Calculated properties

According to LAK ΔSCF on r2SCAN geometries, an In atom (neighbours O at 2.04, 2.10, 2.15, 2.19 and 2.27 Å; nearest metal Ga at 3.21 Å) in amorphous InGaZnO4 (cooled at 270 K/ps) (defect-free, quenched sample 3) (remark: not checked against measurements; a learned potential made the glass) has an EB(In 3d) − ⟨EB(In 3d, defect-free film)⟩ of 0.48 eV.